{"compound": "amorphous Si3N4 surface with 4.3 F/nm² and 4.3 NH/nm²", "system": "etch step (*N)SiF3 + HF(g) + H2O(g) → *NH + H2O(g) + SiF4(g) (HF breaking the last Si-N back bond, with H2O as the proton's relay; once the site has reacted with 2 HF), initial coordination shell of the reacting Si: 3 F at 1.57, 1.57 and 1.58 Å plus 1 N at 1.68 Å, scissile bond 1.68 Å, supercell area 1.16 nm²", "method": "r²SCAN+rVV10", "remark": "its edge-sharing tetrahedra may be unusually reactive; one patch of a glass that a learned potential made; one site of one small amorphous model; the reference surface relaxed to a lower form; the surface is metastable, as it has a lower form", "length of the newly formed N–H bond in the product [angstrom]": 1.01}